DFT results

Formula, Symmetry, Method, Result
ZnAl2SnP4, I-4, r²SCAN+rVV10, ρ 3.52 g/cc; formation energy ΔEcp relative to the most competing phases 1 meV/atom; atomization energy per atom 3.85 eV per atom
Mn8Si2B3, No. 59, r2SCAN, ρ 6.23 g/cc; formation energy ΔEcp relative to the most competing phases 65 meV/atom; atomization energy per atom 4.45 eV per atom; total density of states (TDOS) at EF 0.37 per eV per atom